With r2SCAN+rVV10, we obtain for the etch step (*O)3SiCl + Cl2(g) → (*O)2SiCl2 + *OCl (Cl2 breaking the Si-O back bond) on α-cristobalite SiO2(101) with 4.9 single silanols per nm² (1.63 nm² cell) (remark: not checked against measurements) an adsorption energy before reaction (negative if bound) of -0.39 eV, a reaction energy (from the separated reactants to the product) of 1.98 eV and a reaction energy (from the separated reactants to the product, at the best site found) of 1.89 eV.

Calculations on the reaction SiH4(g) + H* → SiH3* + H2(g) (exchange with a surface group; the molecule's Si atom gives one of its own H atoms to the leaving group, and takes the surface's) at a surface Si atom on H-covered Si(001)-2×1, strained by +1.5% in its plane (2.44 nm² cell) with RPBE//r2SCAN+rVV10 (remark: not checked against measurements) yield an adsorption energy before reaction (negative if bound) of 0.17 eV, a reaction energy (from the separated reactants to the separated products) of 0.01 eV, a reaction energy (from the separated reactants to the adsorbed products, before desorption) of 0.07 eV and a desorption energy of the gaseous product of -0.06 eV.

With rev-vdW-DF2//r2SCAN+rVV10, we obtain for the reaction SiH2Cl2(g) → SiH2Cl* + Cl* (dissociative adsorption; the two halves go to the two atoms of one dimer) at whichever two nearby dimer atoms give the lowest path (bare Si and bare Si) on clean Ge(001)-2×1, with its top layer of Si (2.56 nm² cell) (remark: not checked against measurements) an adsorption energy before reaction (negative if bound) of -0.36 eV, a reaction energy (from the separated reactants to the product) of -2.07 eV and a reaction energy (from the separated reactants to the product, at the best site found) of -2.13 eV.